compound & symmetry & case & functional & remark & result \\
\hline
alpha-quartz SiO2 & - & H-Ga pair (H_i–Ga_Si), charge -1, spin 1/2, about C1 symmetry, nucleus: O with 1 Si at 1.59 Å, 1 H at 1.66 Å and 1 Ga at 1.93 Å, 1.93 Å from the atom with the most spin & PBEsol on HSE06 geometries & this charge is never the stable one & isotropic ¹⁷O hyperfine coupling a -75.3 MHz; axial ¹⁷O hyperfine coupling b (A∥ = a + 2b) -12.4 MHz; net spin on the atom (in its Voronoi cell) 0.085 electrons \\
HfO2 & Pca21, No. 29 & O-H pair (O_i–H_i), charge 0, spin 1/2, about C1 symmetry, nucleus: O with 1 O at 2.05 Å and 3 Hf at 2.09 to 2.22 Å, 2.05 Å from the atom with the most spin & PBEsol on HSE06 geometries & this charge is never the stable one; the electron may be partly the host's own & isotropic ¹⁷O hyperfine coupling a -43.4 MHz; axial ¹⁷O hyperfine coupling b (A∥ = a + 2b) -64.1 MHz; quadrupole coupling eQVzz/h of ¹⁷O -5.14 MHz; net spin on the atom (in its Voronoi cell) 0.403 electrons \\